DFT results

polar Pca2₁ phase of HfO2 with 6.25 cat.% Ce, cell relaxed to zero stress, single Hf30Ce2O64 SQS, all units switched together through Pbcm, oxygen penetrating the cation planes / DFT-LDA (remark: not checked against measurements) / ΔEsw (switching barrier): 159.0 meV per formula unit / E_reversed − E_initial (dopants fixed in place): -0.1 meV per formula unit / Ps = ΔP/2 along the c axis: 69.0 μC cm⁻²
polar o-Hf0.5Zr0.5O2 with 6.25% of the cations replaced by La and 1.56% of the O sites left vacant as compensation, film orientation (111), biaxial strain +2%, one Hf15Zr15La2O63 SQS, switching path: uniform, via tetragonal / DFT (PBEsol) (remark: not checked against measurements; the tetragonal structure is distorted) / ΔEsw (switching barrier): 37.8 meV per formula unit / E_reversed − E_initial (dopants fixed in place): 29.1 meV per formula unit / Ps = ΔP/2 along the c axis: 42.2 μC cm⁻²
polar o-ZrO2 with 6.25% of the cations replaced by Gd and 1.56% of the O sites left vacant as compensation, (001) epitaxial film, biaxial strain of +3%, alloy modelled by one Zr30Gd2O63 SQS, spatially uniform switching by oxygen transit through the metal planes, via Pbcm / DFT (PBEsol) (remark: not checked against measurements) / ΔEsw (switching barrier): 154.8 meV per formula unit / E_reversed − E_initial (dopants fixed in place): 11.6 meV per formula unit / Ps = ΔP/2 along the c axis: 71.4 μC cm⁻²
polar Pca2₁ phase of Hf0.25Zr0.75O2 with 6.25 cat.% Ge, zero stress, one Zr23Hf7Ge2O64 SQS supercell, coherent switching path through the t-phase / r2SCAN meta-GGA (remark: not checked against measurements) / ΔEsw (switching barrier): 21.1 meV per formula unit / E_reversed − E_initial (dopants fixed in place): 9.3 meV per formula unit / Ps = ΔP/2 along the c axis: 41.3 μC cm⁻²
Pca21-phase HfO2 doped with 6.25% Y and 3.12% Ti (cation-site basis) and containing 1.56% compensating O vacancies (O-site basis), zero stress, one Hf29Y2TiO63 SQS supercell, coherent switching path through the t-phase / HSE06 on r²SCAN+rVV10 geometries (remark: not checked against measurements; the tetragonal structure is distorted) / ΔEsw (switching barrier): 46.8 meV per formula unit
polar Pca2₁ phase of ZrO2 with 6.25 cat.% Ce, film orientation (111), biaxial strain +2%, one Zr30Ce2O64 SQS, switching path: uniform, via tetragonal / r2SCAN meta-GGA (remark: not checked against measurements; the tetragonal structure is distorted) / ΔEsw (switching barrier): 20.4 meV per formula unit / E_reversed − E_initial (dopants fixed in place): -2.5 meV per formula unit / Ps = ΔP/2 along the c axis: 42.2 μC cm⁻²
(Li, Ga)-codoped w-ZnO with Li on 8.33% and Ga on 8.33% of cation sites, no applied stress, one quasirandom Zn40Li4Ga4O48 supercell, single-domain homogeneous reversal by way of the h-BN-type structure / DFT-LDA (remark: not checked against measurements) / ΔEsw (switching barrier): 82.7 meV per formula unit / E_reversed − E_initial (dopants fixed in place): 0.3 meV per formula unit / Ps = ΔP/2 along the c axis: 87.5 μC cm⁻²
B-substituted wurtzite AlN (4.17% cation-site substitution), (0001) film, biaxial strain ε = -3%, one Al46B2N48 quasirandom cell, lowest-lying unconstrained +P to −P path found, 48 f.u. / DFT (PBEsol) (remark: not checked against measurements) / ΔEsw (switching barrier): 96.1 meV per formula unit
polar o-HfO2 with 3.12% of the cations replaced by Ca and 1.56% of the O sites left vacant as compensation, film orientation (001), biaxial strain 0%, one Hf31CaO63 SQS, switching path: uniform, via tetragonal / r²SCAN+rVV10 (remark: not checked against measurements) / ΔEsw (switching barrier): 69.0 meV per formula unit / E_reversed − E_initial (dopants fixed in place): 17.2 meV per formula unit / Ps = ΔP/2 along the c axis: 49.5 μC cm⁻²
Zn,O-codoped wurtzite Al0.75Sc0.25N with 2.08% of the cation sites occupied by Zn and 2.08% of the anion sites by O, no applied stress, one quasirandom Al35Sc12ZnN47O supercell, single-domain homogeneous reversal by way of the h-BN-type structure / r2SCAN meta-GGA (remark: not checked against measurements) / ΔEsw (switching barrier): 137.6 meV per formula unit / E_reversed − E_initial (dopants fixed in place): 10.9 meV per formula unit
Pca21-phase HfO2 doped with 6.25% La and 6.25% Y (cation-site basis) and containing 3.12% compensating O vacancies (O-site basis), fully relaxed at zero stress, one Hf28La2Y2O62 special quasirandom structure, uniform switching path that exchanges the polar and spacer layers / HSE06 on r²SCAN+rVV10 geometries (remark: not checked against measurements) / ΔEsw (switching barrier): 65.8 meV per formula unit
wurtzite Al0.75Sc0.25N with Ga on 8.33% of the cation sites, stress-free, one quasi-random Al32Sc12Ga4N48 cell, uniform polarization reversal through the layered hexagonal structure / DFT-LDA (remark: not checked against measurements) / ΔEsw (switching barrier): 101.2 meV per formula unit / E_reversed − E_initial (dopants fixed in place): 4.7 meV per formula unit